First-principles data

We ran TASK on r2SCAN geometries on 4H-SiC (space group P6₃mc) in which Tl replaces 2.78% of the C atoms (1.3×10²¹ cm⁻³) (r2SCAN cell dimensions of the dopant-free crystal, periodic neutral dopants, h site 4-fold coordinated by Si, local point group 3m, spin-orbit effects excluded) (remark: not checked against measurements; another form is close in energy, and other methods may prefer it) and found that its share of the conduction band edge on Tl is 7.5 % and its spin splitting of the conduction band edge (minority minus majority) is 0.021 eV.